First-principles data

With PBEsol ΔSCF on r2SCAN geometries, we obtain for a Ta atom (bonded to 6 N at 2.24 to 2.30 Å and 1 Ta at 2.79 Å; 2.2 Å into the electrode from the electrode's outer plane) in a stack of TaN(001)–amorphous Al2O3–TaN(001) junction (remark: atoms' shifts narrowly missed their lab check; one small model of the interface; the stack has a lower, rebuilt form) a difference of the Ta 4f binding energy from that of gaseous TaF5 (the solid's counted from the Fermi level, and the gas's from the vacuum level) of -11.59 eV, a core-level Ta 4f binding-energy shift (relative to the mean line inside the electrode) of -0.25 eV, an initial-state part of the Ta 4f shift (relative to the mean line inside the electrode) of -0.34 eV and a final-state (screening) part of the Ta 4f shift (relative to the mean line inside the electrode) of 0.09 eV.